We ran DFT (PBEsol) on potassium trisulfide (space group Cmc2₁, no. 36) and found that its formation energy is -0.8 eV/atom. In the lab, K2S3 (Cmc21) shows a formation enthalpy of -474 kJ/mol (orthorhombic). When the indium gallium arsenide In₃GaAs₄ (space group Amm2, no. 38) is calculated with r2SCAN+D3(BJ) (remark: doubtful: it includes the strain energy of another functional's geometry), the formation energy is -0.3 eV/atom. We ran hybrid DFT (HSE06) on the zirconium titanium nitride Zr₂TiN₃ (space group P6̄2c, no. 190) (remark: doubtful: it includes the strain energy of another functional's geometry) and found that its formation energy is -1.5 eV/atom. When intermetallic Y₂RhGa₃ (space group P6₃/mmc, no. 194) is calculated with PET-OMAD-S (machine-learned potential), the formation energy is -0.8 eV/atom. When intermetallic Ni₂Co₅CuAl₈ (space group Amm2, no. 38) is calculated with BEEF-vdW (remark: doubtful: it includes the strain energy of another functional's geometry), the formation energy is -0.5 eV/atom. When Sc5RuPd4 (space group P4/mmm) is calculated with BEEF-vdW (remark: doubtful: it includes the strain energy of another functional's geometry), the formation energy is -0.8 eV/atom. We ran r2SCAN+D3(BJ) on cesium lead bromide (space group Cmcm, no. 63) and found that its formation energy is -1.7 eV/atom. We ran PET-OMat-S (machine-learned potential) on LaPtSi2 (space group Cmcm) and found that its formation energy is -1.0 eV/atom. We ran hybrid DFT (HSE06) on Bi₃Se₃O (space group P6₃/m, no. 176) (remark: doubtful: it includes the strain energy of another functional's geometry) and found that its formation energy is -0.4 eV/atom. We ran DFT (r2SCAN) on SnAs4S7 (space group Cm) (remark: doubtful: it includes the strain energy of another functional's geometry) and found that its formation energy is -0.1 eV/atom. We ran rev-vdW-DF2 on intermetallic Ca₂Pd₃Bi (space group R3̄m, no. 166) and found that its formation energy is -0.6 eV/atom. We ran r2SCAN+SOC on Pb₄Cd₂TeSe₅ (space group C2, no. 5) (remark: doubtful: it includes the strain energy of another functional's geometry) and found that its formation energy is -0.5 eV/atom. When CrIr2Pd (space group R-3m) is calculated with PET-OMat-S (machine-learned potential), the formation energy is -0.1 eV/atom. When intermetallic In₃Ga₂Sn₂ (space group C2/m, no. 12) is calculated with hybrid DFT (HSE06) (remark: doubtful: it includes the strain energy of another functional's geometry), the formation energy is 0.1 eV/atom. When Zr₃SOSe₃Te (space group Cm, no. 8) is calculated with MS-B86bl (remark: doubtful: it includes the strain energy of another functional's geometry), the formation energy is -1.6 eV/atom. When InAl4P4As (space group R3m) is calculated with DFT (r2SCAN), the formation energy is -0.6 eV/atom. We ran DFT (r2SCAN) on intermetallic Cr₁₂Pd₃Rh (space group Fm3̄, no. 202) and found that its formation energy is 0.4 eV/atom. We ran DFT (PBEsol) on the potassium rubidium lithium telluride K₃RbLi₄Te₄ (space group I4mm, no. 107) and found that its formation energy is -1.1 eV/atom. When an isolated sheet of NbSe₂IBr (space group P1̄, no. 2) (1-layer-thick film) is calculated with DFT (LDA) (remark: doubtful: it includes the strain energy of another functional's geometry), the formation energy is -0.8 eV/atom. We ran r2SCAN+SOC on intermetallic Y₃PtPd₂In₃ (space group P6̄2m, no. 189) (remark: doubtful: it includes the strain energy of another functional's geometry) and found that its formation energy is -1.0 eV/atom. When the scandium indium aluminum carbide Sc₂InAlC (space group P4/mmm, no. 123) is calculated with SevenNet-l3i5 (machine-learned potential), the formation energy is -0.5 eV/atom. We ran r2SCAN+rVV10 on an isolated sheet of SrPb₂O₂Cl₂ (space group C2/m, no. 12) (1-layer-thick film) and found that its formation energy is -1.9 eV/atom. We ran LAK on Hf6PdSb (space group Pm-3) (remark: doubtful: it includes the strain energy of another functional's geometry) and found that its formation energy is -0.2 eV/atom. We ran hybrid DFT (HSE06) on Os₄Sb₄TeS₃ (space group P1, no. 1) and found that its formation energy is -0.3 eV/atom.